DFT results

Formula  Case  Functional  Remark  Result
dissociation of adsorbed SiH$_{2}$F into adsorbed SiH$_{2}$ and F on the Si/Ti-terminated Ti$_{5}$Si$_{3}$(0001) surface  -  rev-vdW-DF2  the program warned about an electronic state; the barrier may be too low, as DFT didn't follow the whole path  F-Si distance in the transition state (breaking bond) 2.34 Å; magnitude of the transition state's imaginary frequency (rigid slab) 132 cm-1; net Bader charge on the adsorbate in the transition state -1.05 e; zero-point correction to the forward barrier -0.04 eV
SiF* + H* → HF* + Si* on the silicon-terminated (110) surface of Mo$_{5}$Si$_{3}$  -  rev-vdW-DF2  -  F-Si distance in the transition state (breaking bond) 1.97 Å; F-H distance in the transition state (forming bond) 1.18 Å; magnitude of the transition state's imaginary frequency (rigid slab) 983 cm-1; net Bader charge on the adsorbate in the transition state -0.10 e; zero-point correction to the forward barrier -0.11 eV
loss of one F atom from adsorbed SiH$_{2}$F to the surface, forming SiH$_{2}$* and F*, on Si-terminated MoSi$_{2}$(112) in the tetragonal phase  -  rev-vdW-DF2  -  F-Si distance in the transition state (breaking bond) 1.75 Å; magnitude of the transition state's imaginary frequency (rigid slab) 63 cm-1; net Bader charge on the adsorbate in the transition state -0.23 e; zero-point correction to the forward barrier -0.02 eV
the reaction SiFI2* → SiI2* + F* on Si-terminated IrSi(011) (axes b < a < c)  -  rev-vdW-DF2  -  F-Si distance in the transition state (breaking bond) 2.02 Å; magnitude of the transition state's imaginary frequency (rigid slab) 167 cm-1; net Bader charge on the adsorbate in the transition state -0.04 e; zero-point correction to the forward barrier -0.03 eV
F-transfer step from adsorbed SiH$_{3}$F to the Mo(111) surface, SiH$_{3}$F* → SiH$_{3}$* + F*  -  rev-vdW-DF2  it probably has a faster way to split; DFT didn't follow the whole path  F-Si distance in the transition state (breaking bond) 1.77 Å; magnitude of the transition state's imaginary frequency (rigid slab) 298 cm-1; net Bader charge on the adsorbate in the transition state -0.78 e; zero-point correction to the forward barrier -0.03 eV
the reaction SiF4* → SiF3* + F* on Si-terminated MnP-type RhSi(011) (axes b < a < c)  -  rev-vdW-DF2  -  F-Si distance in the transition state (breaking bond) 1.73 Å; magnitude of the transition state's imaginary frequency (rigid slab) 111 cm-1; net Bader charge on the adsorbate in the transition state -0.43 e; zero-point correction to the forward barrier -0.04 eV
reaction SiF* → F* + Si* on Si-terminated C54-TiSi2(111) precovered with 8.8 Si per nm²  1.36 nm² cell  rev-vdW-DF2  -  F-Si distance in the transition state (breaking bond) 2.07 Å; magnitude of the transition state's imaginary frequency (rigid slab) 145 cm-1; net Bader charge on the adsorbate in the transition state -0.57 e; zero-point correction to the forward barrier -0.04 eV
surface decomposition of SiHF$_{3}$* to SiHF$_{2}$* + F* on the Si termination of CoSi$_{2}$(111)  -  rev-vdW-DF2  -  F-Si distance in the transition state (breaking bond) 1.75 Å; magnitude of the transition state's imaginary frequency (rigid slab) 139 cm-1; net Bader charge on the adsorbate in the transition state -0.35 e; zero-point correction to the forward barrier -0.04 eV
surface decomposition of SiCl$_{2}$F$_{2}$* to SiCl$_{2}$F* + F* on the Si termination of NbSi$_{2}$(10$\bar{1}$2)  -  rev-vdW-DF2  -  F-Si distance in the transition state (breaking bond) 1.73 Å; magnitude of the transition state's imaginary frequency (rigid slab) 79 cm-1; net Bader charge on the adsorbate in the transition state -0.38 e; zero-point correction to the forward barrier -0.04 eV